4H-SiC, S–P complex (SC–PSi), minimum-energy configuration at every charge state by r2SCAN meta-GGA (remark: the pair may not be bound; not checked against measurements) => minimum eigenvalue of the elastic dipole tensor P(q = +2), electron chemical potential at the VBM (positive for a defect that expands the host) 5.3 eV, middle eigenvalue of the elastic dipole tensor, charge state +2, EF at the valence band maximum (positive for lattice expansion) 14.3 eV, P1 in the +2 charge state for EF = Ev (elastic dipole principal values ordered P1 ≥ P2 ≥ P3, positive for dilatation of the crystal) 19.7 eV